First-principles data

Compound	Space group	System	Theory	Remark	Result
YTaO4	I4_1/amd, no. 141	-	GGA-PBEsol	-	directionally averaged long-wavelength refractive index 1.988; double refraction (ne − no) 0.136
Cu2InGaS4	I-4, no. 82	+3.6% shear strain between [001] and [110]	HISS	without LO-TO splitting	top zone-centre optical mode 367 cm^-1
Sc4P3Se	Pm-3m, no. 221	-	GGA-PBEsol	-	formation energy from the elements -1.64 eV/atom
ordered ZnSe0.5Te0.5	R-3m, no. 166	-	GGA-PBEsol	-	volume per atom 20.4 A^3/atom
AuGeAs2	C2/m, no. 12	-	HISS+SOC	-	density of electronic states g(E) within roughly 0.2 eV on either side of the Fermi level 0.232 states/eV per atom; average band velocity magnitude at EF 10.97 10⁵ m/s
TaIrRhNi	Pmmm	-	GGA-PBEsol	-	minimum optical phonon frequency ω_min at the Γ point (imaginary modes negative) 119.6 cm^-1; electron-phonon mass enhancement parameter λ 0.281; electron mean free path at 300 K 6.853 nm
Mg3InSc4Ni2	Amm2	-	GGA-PBEsol	-	density of electronic states g(E) within roughly 0.4 eV on either side of the Fermi level 0.639 states/eV per atom; highest phonon frequency at q = 0 for the cell used in the calculation 271.9 cm^-1
Sn6SiS4O4	F-43m, no. 216	-	rVV10	doubtful: the cell and its end members may not have kept one structure	alloy formation enthalpy from the F-43m parent compounds Sn6SiO8 and Sn6SiS8 43.41 meV/atom
Zr2Mo3N5	P-6m2, no. 187	-	HSE12s	-	computed band-gap energy 0.00 eV
CaMgAl2	Fm-3m, no. 225	-	r²SCAN	-	volume per atom 21.6 A^3/atom
W4C3	Cmmm	-	GGA-PBEsol	-	formation energy from the elements 0.01 eV/atom
AgMnAlTe3	Cm, no. 8	-	HSE	not the ground state	volume per atom 31.5 A^3/atom
Tl2MnSnSe4	I-42m	-	r2SCAN+rVV10	-	net spin moment 0.00 μ_B/atom
PdPtGe	P4/nmm, no. 129	-	HSE	doubtful: it includes the strain energy of another functional's geometry	formation energy from the elements -0.64 eV/atom
YAlCO	R-3m, no. 166	-	HSE	-	volume per atom 13.3 A^3/atom
stannite Cu2ZnGeS4	I-42m	-	PBEsol+D3(BJ)	-	formation energy from the elements -0.57 eV/atom